Calculations on a Zn atom (bonded to 4 O; 3.51 Å from the defect) at an O vacancy holding one H (charge -1; as H on metal; the missing O was bonded to 1 Ga and 3 Zn; nearest metals Zn at 2.0 Å, Ga at 2.0 Å, In at 2.1 Å, Zn at 2.8 Å and Ga at 2.9 Å) in amorphous InGaZnO4 cooled from the melt at 3 K/ps with DFT-r2SCAN (remark: not checked against measurements; a learned potential made the glass; metals trap two of the electrons, and in HSE06 such forms are almost never as stable as charge +1; without the cell's charged background, about 0.2 eV higher per unit of positive charge; with the core hole its sign may differ) yield a ΔEB(Zn 1s, initial state) with respect to the pristine-film Zn average of -0.09 eV and an initial-state ΔBE(Zn 1s) vs. the same atom without the defect of -0.06 eV.